Simulation summary

[DFT-HSE06] Ag₇Ni [Fm3̄m]: density of states within about 0.2 eV of the Fermi level = 0.237 states/eV per atom
[DFT-r2SCAN] Sc3ZnGa2 [P4/mmm]: density of states within about 0.2 eV of the Fermi level = 0.489 states/eV per atom, Drude plasma energy (mean over directions) = 3.247 eV, Drude plasma energy (in the basal plane) = 3.569 eV, Drude plasma energy (along c) = 2.483 eV, resistivity times mean free path, ρλ (mean over directions) = 21.06 10⁻¹⁶ Ω m², resistivity times mean free path, ρλ (in the basal plane) = 17.45 10⁻¹⁶ Ω m²
[DFT (LDA)] AuNb₃ [Pm3̄n], +3% biaxial strain parallel to (111): density of states within about 0.2 eV of the Fermi level = 1.340 states/eV per atom, energy relative to the unstrained cell = 19.21 meV/atom, mean in-plane stress, positive in tension = 6.008 GPa
[vdW-DF3-opt1] MgSc2C [R-3m]: density of states within about 0.2 eV of the Fermi level = 0.787 states/eV per atom, mean Fermi velocity = 2.555 10⁵ m/s
[HISS+SOC] In2Au2Pd [P-3m1]: density of states within about 0.2 eV of the Fermi level = 0.298 states/eV per atom
[DFT-PBEsol] BiCu₂LiS₄ [I4̄2m], +0.75% biaxial strain parallel to (001): density of states within about 0.2 eV of the Fermi level = 0.455 states/eV per atom, energy relative to the unstrained cell = 0.315 meV/atom, mean in-plane stress, positive in tension = 0.358 GPa
[DFT-PBEsol] NbRhZr₂ [P4/mmm]: density of states within about 0.2 eV of the Fermi level = 1.002 states/eV per atom, mean Fermi velocity = 3.684 10⁵ m/s, Drude plasma energy (mean over directions) = 5.194 eV, Drude plasma energy (in the basal plane) = 5.633 eV, Drude plasma energy (along c) = 4.178 eV, resistivity times mean free path, ρλ (mean over directions) = 8.816 10⁻¹⁶ Ω m²
[DFT-PBEsol] AsBaHHg [P4/nmm], -1.5% (001) biaxial strain, out-of-plane dimension fixed: density of states within about 0.2 eV of the Fermi level = 0.112 states/eV per atom, energy relative to the unstrained cell = 3.254 meV/atom, mean in-plane stress, positive in tension = -1.779 GPa